RbNa2AgBr4 in Cmcm; r2SCAN+rVV10; c-axis hole mass mh,c: 1.2 m_e; hole effective mass along a: 2.5 m_e; hole effective mass along the b axis: 30 m_e
monoclinic Na₂Y₂HfS₆ in C2/m; r2SCAN meta-GGA; E(VB) − E(VB−1): 0.00 eV
cubic Ga₈BiAs₇ in F4̄3m; r2SCAN meta-GGA; mean energy of the filled bismuth 6p states measured from the valence band edge: -2.55 eV; As 4s PDOS per atom integrated over occupied states: 1.4; mean energy of the filled arsenic 4s states measured from the valence band edge: -11.28 eV; As 4p PDOS per atom integrated over occupied states: 3.6; mean energy of the filled arsenic 4p states measured from the valence band edge: -3.35 eV
monoclinic CaVF₅ in P2₁/c; r2SCAN+U; mean-field estimate of the ordering temperature: 8.5 K; Curie–Weiss temperature: -7.8 K
tetragonal Ba₂SrAg₃ in P4/mmm; r2SCAN meta-GGA; ρλ along the worst axis: 17.5 ×10⁻¹⁶ Ω m²
monoclinic Sr₂SbO₂Se₂ in C2/m; r2SCAN meta-GGA; average QTAIM charge of Sr: 1.57 e; average QTAIM charge of Sb: 1.68 e; average QTAIM charge of O: -1.37 e; average QTAIM charge of Se: -1.04 e
CaScPd2As2 in P63/mmc; r2SCAN meta-GGA; average Bader volume of Ca: 14.0 Å3; average Bader volume of Sc: 10.6 Å3; average Bader volume of Pd: 21.5 Å3; average Bader volume of As: 23.6 Å3
triclinic C₁₃H₁₅NO₆ in P1̄; r2SCAN+rVV10; me* along a: 6.4 m_e
tetragonal Pd₂AuZn₂ in P4/mbm; r2SCAN meta-GGA; shear modulus: 22.6 GPa; Young modulus: 64.5 GPa; Poisson coefficient: 0.42; volumetric mass density: 11.9 g/cc; bulk modulus (K): 141 GPa; universal anisotropy index (5G_V/GR + KV/KR − 6): 9.4
monoclinic Tl₂Cu(CO₃)₂ in P2₁/c; r2SCAN meta-GGA; energy above the ground-state hull: 0.0 meV atom⁻¹; cohesion energy: 4.88 eV/atom; volumetric mass density: 6.21 g/cc; formation energy with SOC: -1.186 eV/atom; vs experimental value: density 6.21 g/cm³ (single crystal)
PmBi2PuO8 in C2/m; r2SCAN meta-GGA; minimum plutonium–oxygen bond distance d_min: 1.86 angstrom; minimum bismuth–oxygen bond distance d_min: 2.12 angstrom; minimum promethium–oxygen bond distance d_min: 2.35 angstrom
tetragonal Ba₂IrPdN in P4/mmm; r2SCAN+rVV10; DOS at the Fermi level (SOC included): 0.48 per eV per atom
trigonal BaNbVO₆ in P3; r2SCAN meta-GGA; O 2p PDOS per atom integrated over occupied states: 4.9; mean energy of the filled oxygen 2p states measured from the valence band edge: -1.96 eV
Ni3Te4 in C2/m; HSE06 hybrid DFT; theoretical band gap: 0.00 eV
La3Ti2O7 in Fmmm; r2SCAN+U; E_f: -3.43 eV/atom
Y12Ru3In2 in I4/mmm; r2SCAN meta-GGA; net magnetization: 0.08 μB/atom
rhombohedral La₃Co₂Ni₇ in R3̄m; r2SCAN meta-GGA; main component Vzz of the EFG tensor at Co: -1.06 ×10²¹ V/m²; EFG asymmetry (Co): 0.00; magnitude of the Co quadrupole coupling constant: 10.8 MHz; highest Co NQR frequency: 2.32 MHz
orthorhombic CaYCuSi₃ in Fmmm; r2SCAN meta-GGA; Ca 3d partial density of states at the Fermi level per eV per Ca atom: 0.31; Y 4d partial density of states at the Fermi level per eV per Y atom: 0.91; Cu 3d partial density of states at the Fermi level per eV per Cu atom: 0.094; Si 3p partial density of states at the Fermi level per eV per Si atom: 0.17
monoclinic ordered CeBr₀.₅Cl₂.₅ in Pm; r2SCAN+U; mean atomic volume: 27.2 Å^3/atom
hexagonal Hf₂TaB₆ in P6/mmm; r2SCAN meta-GGA; average QTAIM charge of Hf: 1.68 e; average QTAIM charge of Ta: 1.49 e; average QTAIM charge of B: -0.81 e
tetragonal Sc₂Zr₂BiSb in I4mm; r2SCAN meta-GGA; ⟨ε2^inter⟩ (800–2500 nm): 29
Au3GeBi in Imma; r2SCAN meta-GGA; hyperbolic bandwidth: 0.00 eV; ⟨ε2^inter⟩ (800–2500 nm): 38
trigonal IrCuZn in P3m1; r2SCAN meta-GGA; main component Vzz of the EFG tensor at Cu: -1.05 ×10²¹ V/m²; EFG asymmetry (Cu): 0.00; magnitude of the Cu quadrupole coupling constant: 5.60 MHz; highest Cu NQR frequency: 2.80 MHz; main component Vzz of the EFG tensor at Zn: -6.36 ×10²¹ V/m²; EFG asymmetry (Zn): 0.00
monoclinic CaSiP₂ in C2/c; r2SCAN meta-GGA; electron DOS mass mde: 0.48 m_e; Nc at 300 K: 8.3e+18 cm^-3; energy separation to the next conduction band: 0.33 eV; effective mass (holes): 2.3 m_e; hole density-of-states effective mass: 4.7 m_e; effective density of states for holes at T = 300 K: 2.5e+20 cm^-3
ScRu2Sn in P4/mmm; r2SCAN meta-GGA; bare intraband plasma frequency ħω_p: 4.71 eV; minimum Drude plasma frequency over polarization directions: 4.53 eV; lowest plasmon energy: 14.76 eV; solar absorptance of an opaque sample: 51 %; VLT (10 nm film): 24 %; hyperbolic bandwidth: 0.00 eV
monoclinic Ag₂FeSbO₆ in P2₁/c; r2SCAN+U shifted to the HSE06 gap; index of refraction at 589 nm for light polarized 5° from the c-axis: 2.73; principal refractive index at 589 nm (axis close to the bc-plane normal): 2.73; refractive index along the b axis at 589 nm: 3.37
orthorhombic AsClF₂ in Ama2; r2SCAN+rVV10; electron effective mass along [001]: 0.78 m_e; effective mass of electrons along the crystallographic b axis: 1.0 m_e; me* along a: 1.1 m_e
cubic SrAl₇ in Fm3̄m; r2SCAN meta-GGA; C11: 105 GPa; C12: 40.3 GPa; C44: 52.1 GPa
hexagonal Sc₃PtCu₂In₃ in P6̄2m; r2SCAN meta-GGA; Sc 3d partial density of states at the Fermi level per eV per Sc atom: 0.82; Pt 5d partial density of states at the Fermi level per eV per Pt atom: 0.15; Cu 3d partial density of states at the Fermi level per eV per Cu atom: 0.082; In 5s partial density of states at the Fermi level per eV per In atom: 0.019; In 5p partial density of states at the Fermi level per eV per In atom: 0.37
rhombohedral CaSn(CO₃)₂ in R3̄; r2SCAN shifted to the HSE06 gap; static index of refraction (electronic only): 1.84; ε∞: 3.40; 589 nm refractive index: 1.89; double refraction at long wavelengths: 0.201; birefringence Δn at 589 nm: 0.223; νd: 25
tetragonal CoPd₂Cu in P4/mmm; HSE06 hybrid DFT; theoretical band gap: 0.00 eV
tetragonal SrPt₂ZnAl in I4̄m2; r2SCAN meta-GGA; magnitude of the Zn quadrupole coupling constant: 5.64 MHz; highest Zn NQR frequency: 1.69 MHz; main component Vzz of the EFG tensor at Al: -0.46 ×10²¹ V/m²; EFG asymmetry (Al): 0.00; magnitude of the Al quadrupole coupling constant: 1.63 MHz; highest Al NQR frequency: 0.488 MHz